DFT results

| Crystal | Symmetry | System | Theory | Remark | Result |
|---|---|---|---|---|---|
| sapphire (Al2O3) | - | point defect Er_{Al}, N_defect = 1E+20 cm-3, zero defect charge | PBEsol (partly with r2SCAN force constants) + T-matrix and Boltzmann transport | the same calculation in r2SCAN missed its lab check | mean phonon-defect scattering rate (2 THz) 7.1 ns⁻¹; mean phonon-defect scattering rate (3 THz) 360 ns⁻¹; mean phonon-defect scattering rate (4 THz) 280 ns⁻¹; mean phonon-defect scattering rate (6 THz) 88 ns⁻¹; mean phonon-defect scattering rate (8 THz) 110 ns⁻¹; mean phonon-defect scattering rate (12 THz) 140 ns⁻¹ |
| SiC | F-43m | recoiling C atom, one 20.6 eV recoil event along [0.17 -1 0.01] in a 184-atom cell at 0 K, 4-fold coordinated by Si, launched 48° from the vector to a bonded neighbour, initial line of flight passing 0.7 Å from the C atom 4.3 Å ahead | r2SCAN molecular dynamics | - | kinetic energy of the struck atom (at 269.95 fs) 0.50 eV |
| clean (110) surface of GaAs | - | C atom (in C2H6In; bonded to 3 H and In; one of 2 alike) of reacted InMe3 (split into C2H6In (on As) and CH3 (on Ga)), 0.74 nm⁻² coverage | r2SCAN ΔSCF on r2SCAN+rVV10 geometries | its lab check passed, but had no case like this; other products may be lower | core-level C 1s binding energy (from the vacuum level of the adsorbate-free surface, calibrated to one measured line) 288.58 eV |
| amorphous InGaZnO4 (a-InGaZnO4) | - | O atom (bonded to 2 In and 1 Ga; 2.82 Å from the defect) at an O vacancy holding one H (charge +1; as H on metal; the missing O was bonded to 1 In, 1 Ga and 1 Zn; nearest metals Ga at 1.8 Å, Zn at 2.1 Å, In at 2.4 Å, Zn at 3.0 Å and Ga at 3.5 Å) | DFT (r2SCAN) | not checked against measurements; a learned potential made the glass; includes a lasting rearrangement of the glass; without the cell's charged background, about 0.2 eV higher per unit of positive charge; with the core hole its sign may differ | initial-state O 1s binding-energy shift (relative to its element's mean in the defect-free film) 0.42 eV; initial-state O 1s binding-energy shift (relative to the same atom without the defect) 0.00 eV |
| P21/c phase of ZrO2 | - | polar-phase (101) in-plane lattice, ε∥ = -1%, this phase in its lowest-energy epitaxial orientation | HSE06 on r2SCAN+rVV10 geometries | not checked against measurements; the monoclinic phase is strongly distorted | calculated band gap 6.0 eV |
| O solute at the bcc Mo Σ5 (001) twist grain boundary | - | 1 solute atom per 0.99 nm² | DFT (PBEsol) | only its sign in r2SCAN was checked against measurements | Rice-Wang change in the work of separation per solute atom (negative if embrittling) (solute at its most stable site on either fracture surface) -1.22 eV |
| amorphous In-Zn oxide (In:Zn = 5:1) | - | O atom (bonded to 2 In and 2 Zn; 3.16 Å from the defect) at an O vacancy holding one H (charge -1; as H on metal; the missing O was bonded to 3 In; nearest metals In at 1.9 Å, In at 2.0 Å, In at 2.4 Å, In at 2.7 Å and Zn at 4.0 Å) | HSE06 on r2SCAN geometries | such values missed their lab check; a learned potential made the glass; the structure isn't a minimum in HSE06; it may ionize in a larger cell; metals trap two of the electrons, and in HSE06 such forms are almost never as stable as charge +1 | quadrupole coupling C_Q of ¹⁷O -2.50 MHz |
| the reaction Ti(CH3CH(CH3)O)2(NH)* → Ti(CH3CH(CH3)O)2* + NH* on N/Ti-terminated TiN(100) | - | - | r2SCAN+rVV10//rev-vdW-DF2 | this method puts whole depositions too far uphill | reaction energy (each species adsorbed separately) 1.76 eV |